DFT results

Compound  Case  Theory  Remark  Energy of segregation from the centre of the film (negative if favourable) [eV per Sr]
a free-standing (010) film of 6 cation layers cut from polar orthorhombic (Pca21) Hf0.5Zr0.5O2  polar axis c, Hf and Zr in alternate planes, 2×1 cell, bare, doped with 1 Sr for Hf and 1 O vacancy per 53 Å² cell, dopants in the outermost cation layer  r²SCAN on r²SCAN+rVV10 geometries  the same calculation in r2SCAN+rVV10 missed its lab check; includes a lasting rearrangement of the host with the dopants in the middle; includes a rearrangement of a face with the dopants in the middle  -1.201